Calculated properties

According to r2SCAN meta-GGA, tetragonal ZnMgO$_{2}$ (I$\bar{4}$2d, no. 122) has a softest optical mode frequency at q = 0 (negative if unstable) of 155.2 cm⁻¹, a Tr(κ$_{L}$)/3 at room temperature of 29.63 W/mK, a phonon thermal conductivity perpendicular to the c-axis at room temperature of 28.90 W/mK, a lattice thermal conductivity κ$_{L}$ along c at room temperature of 31.08 W/mK and an average κ$_{L}$ at room temperature (isotopically pure) of 31.44 W/mK.